DFT results

At the r²SCAN+rVV10 level, Ba2BiSb2 (P4/mbm) shows an Im ε_inter at ħω = 3 eV of 11 and an Im ε_inter at ħω = 5 eV of 4.2.

According to r2SCAN meta-GGA, Au5RuZn6 (Cmmm) has an Im ε_inter at ħω = 0.5 eV of 117, an Im ε_inter at ħω = 0.75 eV of 74, an Im ε_inter at ħω = 1 eV of 45, an Im ε_inter at ħω = 1.25 eV of 27, an Im ε_inter at ħω = 1.5 eV of 20 and an Im ε_inter at ħω = 2 eV of 14.

At the r2SCAN meta-GGA level, Cu4PaPd (F-43m) shows an Im ε_inter at ħω = 3 eV of 18 and an Im ε_inter at ħω = 5 eV of 14.

According to r2SCAN meta-GGA, half-Heusler MnNiSb (F-43m) has an Im ε_inter at ħω = 0.5 eV of 22, an Im ε_inter at ħω = 0.75 eV of 8.0, an Im ε_inter at ħω = 1 eV of 3.0, an Im ε_inter at ħω = 1.25 eV of 1.8, an Im ε_inter at ħω = 1.5 eV of 4.5 and an Im ε_inter at ħω = 2 eV of 9.6.

According to r2SCAN meta-GGA, AlCoIrTi (F-43m) has an Im ε_inter at ħω = 3 eV of 26 and an Im ε_inter at ħω = 5 eV of 10.

According to r2SCAN meta-GGA, Ag4LaSc5 (P4/mmm) has an Im ε_inter at ħω = 3 eV of 8.0 and an Im ε_inter at ħω = 5 eV of 5.2.

According to r2SCAN meta-GGA, BaCaSn3 (Cmce) has an Im ε_inter at ħω = 3 eV of 15 and an Im ε_inter at ħω = 5 eV of 5.9.

At the r2SCAN meta-GGA level, weberite-type Ag2O7Te2 shows an Im ε_inter at ħω = 0.5 eV of 6.7, an Im ε_inter at ħω = 0.75 eV of 4.3, an Im ε_inter at ħω = 1 eV of 3.3, an Im ε_inter at ħω = 1.25 eV of 2.6, an Im ε_inter at ħω = 1.5 eV of 1.9 and an Im ε_inter at ħω = 2 eV of 1.4.

At the r2SCAN meta-GGA level, NbTi5Zn2 (I4/mmm) shows an Im ε_inter at ħω = 0.5 eV of 65, an Im ε_inter at ħω = 0.75 eV of 51, an Im ε_inter at ħω = 1 eV of 35, an Im ε_inter at ħω = 1.25 eV of 25, an Im ε_inter at ħω = 1.5 eV of 23 and an Im ε_inter at ħω = 2 eV of 22.

According to r2SCAN meta-GGA, BaAgAu4In2 (R-3m) has an Im ε_inter at ħω = 0.5 eV of 42, an Im ε_inter at ħω = 0.75 eV of 25, an Im ε_inter at ħω = 1 eV of 24, an Im ε_inter at ħω = 1.25 eV of 30, an Im ε_inter at ħω = 1.5 eV of 24 and an Im ε_inter at ħω = 2 eV of 24.

According to r2SCAN meta-GGA, Ni3RhSi4Y2 (P-4m2) has an Im ε_inter at ħω = 0.5 eV of 35, an Im ε_inter at ħω = 0.75 eV of 31, an Im ε_inter at ħω = 1 eV of 26, an Im ε_inter at ħω = 1.25 eV of 22, an Im ε_inter at ħω = 1.5 eV of 19 and an Im ε_inter at ħω = 2 eV of 14.

At the r2SCAN meta-GGA level, Ga5MgNi2 (Immm) shows an Im ε_inter at ħω = 0.5 eV of 72, an Im ε_inter at ħω = 0.75 eV of 50, an Im ε_inter at ħω = 1 eV of 40, an Im ε_inter at ħω = 1.25 eV of 40, an Im ε_inter at ħω = 1.5 eV of 29 and an Im ε_inter at ħω = 2 eV of 25.

At the r2SCAN meta-GGA level, CrIrNbTi (F-43m) shows an Im ε_inter at ħω = 3 eV of 22 and an Im ε_inter at ħω = 5 eV of 16.

According to r2SCAN meta-GGA, Ag5Al3 (Pmm2) has an Im ε_inter at ħω = 0.5 eV of 77, an Im ε_inter at ħω = 0.75 eV of 57, an Im ε_inter at ħω = 1 eV of 47, an Im ε_inter at ħω = 1.25 eV of 31, an Im ε_inter at ħω = 1.5 eV of 25 and an Im ε_inter at ħω = 2 eV of 14.

At the r2SCAN meta-GGA level, NiYZn (P-62m) shows an Im ε_inter at ħω = 3 eV of 12 and an Im ε_inter at ħω = 5 eV of 5.6.

According to r2SCAN meta-GGA, BaGa3Sn (I4mm) has an Im ε_inter at ħω = 0.5 eV of 45, an Im ε_inter at ħω = 0.75 eV of 42, an Im ε_inter at ħω = 1 eV of 25, an Im ε_inter at ħω = 1.25 eV of 27, an Im ε_inter at ħω = 1.5 eV of 22 and an Im ε_inter at ħω = 2 eV of 28.

At the r2SCAN meta-GGA level, GaNi4Y (Cmmm) shows an Im ε_inter at ħω = 0.5 eV of 95, an Im ε_inter at ħω = 0.75 eV of 61, an Im ε_inter at ħω = 1 eV of 44, an Im ε_inter at ħω = 1.25 eV of 32, an Im ε_inter at ħω = 1.5 eV of 25 and an Im ε_inter at ħω = 2 eV of 19.

At the r2SCAN meta-GGA level, Ca2Cu2Zn (Immm) shows an Im ε_inter at ħω = 0.5 eV of 90, an Im ε_inter at ħω = 0.75 eV of 57, an Im ε_inter at ħω = 1 eV of 25, an Im ε_inter at ħω = 1.25 eV of 17, an Im ε_inter at ħω = 1.5 eV of 15 and an Im ε_inter at ħω = 2 eV of 7.6.

According to r2SCAN meta-GGA, MgScZn2 (P6_3/mmc) has an Im ε_inter at ħω = 3 eV of 15 and an Im ε_inter at ħω = 5 eV of 8.6.

At the r2SCAN meta-GGA level, Al3Ga (I4/mmm) shows an Im ε_inter at ħω = 0.5 eV of 179, an Im ε_inter at ħω = 0.75 eV of 77, an Im ε_inter at ħω = 1 eV of 36, an Im ε_inter at ħω = 1.25 eV of 20, an Im ε_inter at ħω = 1.5 eV of 30 and an Im ε_inter at ħω = 2 eV of 28.

According to r2SCAN meta-GGA, AuMg3Y4 (P4/mmm) has an Im ε_inter at ħω = 0.5 eV of 48, an Im ε_inter at ħω = 0.75 eV of 32, an Im ε_inter at ħω = 1 eV of 24, an Im ε_inter at ħω = 1.25 eV of 20, an Im ε_inter at ħω = 1.5 eV of 18 and an Im ε_inter at ħω = 2 eV of 15.

At the r2SCAN meta-GGA level, Ru2SnTa (I4/mmm) shows an Im ε_inter at ħω = 0.5 eV of 1.4, an Im ε_inter at ħω = 0.75 eV of 4.5, an Im ε_inter at ħω = 1 eV of 4.8, an Im ε_inter at ħω = 1.25 eV of 6.8, an Im ε_inter at ħω = 1.5 eV of 12 and an Im ε_inter at ħω = 2 eV of 20.

At the r2SCAN meta-GGA level, AuHfIn2 (P4/mmm) shows an Im ε_inter at ħω = 0.5 eV of 21, an Im ε_inter at ħω = 0.75 eV of 22, an Im ε_inter at ħω = 1 eV of 26, an Im ε_inter at ħω = 1.25 eV of 19, an Im ε_inter at ħω = 1.5 eV of 20 and an Im ε_inter at ħω = 2 eV of 28.

According to r2SCAN meta-GGA, Bi2Hf3IrZr3 (P-62m) has an Im ε_inter at ħω = 0.5 eV of 48, an Im ε_inter at ħω = 0.75 eV of 35, an Im ε_inter at ħω = 1 eV of 29, an Im ε_inter at ħω = 1.25 eV of 26, an Im ε_inter at ħω = 1.5 eV of 27 and an Im ε_inter at ħω = 2 eV of 23.